Compound; Space group; Functional; Remark; Energy relative to the P6222 structure [meV/atom]
tungsten silicide (WSi2); Fm-3m, no. 225; LDA (VWN); doubtful: it includes the strain energy of another functional's geometry; 835.2